Computed values

Q: What does DFT (r2SCAN) give for Hf impurity at the bcc-Mo Σ11(332)[1-10] STGB (solute on the Mo site 2.5 Å away from the interface plane, boundary area of 0.93 nm² per solute atom) (remark: this method missed its lab check)?
A: The E<sub>seg</sub> relative to a substitutional site in bulk Mo (negative if bound) is -0.18 eV.